DFT results

compound	space group	system	method	remark	isotropic ²⁷Al hyperfine coupling a [MHz]	axial ²⁷Al hyperfine coupling b (A∥ = a + 2b) [MHz]
α-aluminium oxide	R3̄c	Fe at the Al position, charge -2, spin 3/2, about C3 symmetry, nucleus: Al with 6 O at 1.83 to 1.99 Å, 3.38 Å from the atom with the most spin, mean of 3 alike	HSE06	the isotropic part lacks core polarization	0.32	0.53
wurtzite AlN	P63mc	C on Al's site, charge -2, spin 1/2, about Cs symmetry, nucleus: Al with 4 N at 1.89 to 1.98 Å and 1 C at 2.13 Å, 2.13 Å from the atom with the most spin, mean of 2 alike	r2SCAN on HSE06 geometries	this charge is never the stable one; the isotropic part lacks core polarization	-11.1	2.02
ordered Hf₀.₅Zr₀.₅O₂	Pc	missing O atom adjacent to Al at the Hf position, polar orthorhombic phase, Hf and Zr in alternate (001) planes, charge 0, spin 1/2, on the O site with 2 Hf and 2 Zr at a mean 2.19 Å, about C1 symmetry, nucleus: Al with 6 O at 1.90 to 2.14 Å, part of the defect, 3.79 Å from the atom with the most spin	HSE06	the isotropic part lacks core polarization	0.08	0.37
low quartz (silicon dioxide)	-	Cu interstitial adjacent to Al at the Si position, charge +1, spin 1/2, about C1 symmetry, nucleus: Al with 4 O at 1.67 to 1.81 Å, part of the defect, 2.73 Å from the atom with the most spin	PBEsol on HSE06 geometries	the isotropic part lacks core polarization	-6.55	0.68